r2SCAN run on LiTiGa6 in P4/mmm, (201) slab finished: workfunction = 4.1 eV
r2SCAN run on Mn4RuAl5 in P4/m, (310) slab finished: workfunction = 4.5 eV
r2SCAN run on Pt6Si5 in P21/m, (115) slab finished: workfunction = 5.0 eV
r2SCAN run on Hf2O in Pnnm, (011) slab finished: workfunction = 3.7 eV
r²SCAN+rVV10 run on BiFeO in P2/c, (30-1) surface finished: workfunction = 4.1 eV
r2SCAN run on HfIrZn in Cmcm, (001) slab finished: workfunction = 4.2 eV
r2SCAN run on Sc3SnN2 in P63/mmc, (10-10) slab finished: workfunction = 3.1 eV
r2SCAN run on Fe3InSi2 in P6/mmm, (30-31) slab finished: workfunction = 4.4 eV
r²SCAN+rVV10 run on Ba2Ni2Zn in R-3m, (0001) slab finished: workfunction = 2.6 eV
r2SCAN run on MnAu5 in Pmmn, (121) slab finished: workfunction = 4.7 eV
r2SCAN run on Ti2Si in I4/mcm, (201) slab finished: workfunction = 3.7 eV
r2SCAN run on Zr10In3Bi3 in P-62m, (10-12) slab finished: workfunction = 4.0 eV
r²SCAN+rVV10 run on Ag8Se in I4/mmm, (301) slab finished: workfunction = 4.6 eV
r2SCAN run on Nb2CuAl3 in P4332, (210) slab finished: workfunction = 4.2 eV
r2SCAN run on OsAl in Pm-3m, (310) surface finished: workfunction = 4.4 eV
r2SCAN run on Ta2N in P-31m, (10-10) surface finished: workfunction = 3.4 eV
r²SCAN+rVV10 run on MoCr2 in Fd-3m, (211) slab, NSP calculation finished: workfunction = 4.4 eV
r2SCAN run on La4Sn2O in I4/mmm, (112) slab finished: workfunction = 3.2 eV
PBEsol run on Pd4Cu3Al2 in I4/mmm, (116) slab finished: workfunction = 4.6 eV
r2SCAN run on ZrTiInN in P-3m1, (10-11) slab finished: workfunction = 3.9 eV
r2SCAN run on Zr2CBi in P63/mmc, (0001) slab finished: workfunction = 4.7 eV
r2SCAN run on Ca2Rh3Ge in R-3m, (0001) slab finished: workfunction = 2.7 eV
r2SCAN run on Nb2NiSi2 in P4/mbm, (111) slab, NSP calculation finished: workfunction = 4.3 eV
r²SCAN+rVV10 run on Ta8Ir in R-3, (0001) surface finished: workfunction = 3.9 eV
r2SCAN run on ZrTiC in C2/m, (31-1) slab finished: workfunction = 3.6 eV
r2SCAN run on CuRuO4 in Cmmm, (111) surface finished: workfunction = 6.3 eV
r2SCAN run on NaCa2OsO6 in P21, (001) slab finished: workfunction = 3.3 eV
r2SCAN run on HfNb2C2 in Immm, (011) slab finished: workfunction = 3.5 eV
r2SCAN run on SrGaP in Pnma, (011) surface finished: workfunction = 2.2 eV
r2SCAN run on YMn4Ga4Al4 in I4/mmm, (110) slab finished: workfunction = 4.2 eV
r2SCAN run on Sc3Al in P63/mmc, (10-10) slab finished: workfunction = 3.2 eV
r²SCAN+rVV10 run on SnTe2 (tin ditelluride) in P-3m1, (10-12) slab finished: workfunction = 4.9 eV